monoclinic Cr2FePd8 (C2/m) by DFT (r2SCAN) => bulk resistivity times mean free path along the axis where the product is largest 22.4 ×10⁻¹⁶ Ω m²
HfZrCoSi2 (C2/m) by DFT (r2SCAN) => number of 3p electrons per silicon atom in filled states 3.0, occupied Si 3p band centre relative to EF -3.70 eV
orthorhombic Ca4AgAu3 (Pmm2) by DFT (r2SCAN) => second-order elastic constant C44 26.2 GPa, second-order elastic constant C55 17.7 GPa, second-order elastic constant C66 25.7 GPa
orthorhombic ScMn6Ga6 (Imm2) by DFT (r2SCAN) => net magnetic moment μ 0.0 μB per atom
tetragonal LaMnCuP2 (I-4m2) by DFT (r2SCAN) => max. atomic-sphere spin moment ms 3.45 μB
triclinic Ag5Te4 (P-1) by DFT (r2SCAN) => heat of formation 0.0 eV atom⁻¹
Ba4YMo3O12 (Immm) by r²SCAN+U => zz component of the Ba electric-field-gradient tensor in its principal axis system -2.32 ×10²¹ V/m², EFG asymmetry parameter η at the Ba site 0.78, Ba quadrupolar coupling magnitude 13.3 MHz, highest Ba NQR frequency 7.27 MHz, zz component of the Y electric-field-gradient tensor in its principal axis system 2.71 ×10²¹ V/m², EFG asymmetry parameter η at the Y site 0.08
monoclinic Na2Pr4O2Cl9 (P21/m) by DFT (r2SCAN) => second-order elastic constant C46 1.0 GPa
rhombohedral CdAlBiTe (R3m) by r²SCAN+rVV10 => mean Cd Bader volume 25.4 Å^3, mean Al Bader volume 12.2 Å^3, mean Bi Bader volume 50.1 Å^3, mean Te Bader volume 44.3 Å^3
monoclinic Sr2AuGa2 (C2/m) by DFT (r2SCAN) => λ at the reflectance dip 390 nm, R at the reflectance dip 28 %
monoclinic Ba3CuTi2O8 (C2/m) by r²SCAN+U => E above hull 64 meV per atom, ρ 5.30 g/cc
orthorhombic HoPdAs (Pnma) by DFT (r2SCAN) => heat of formation -1.3 eV atom⁻¹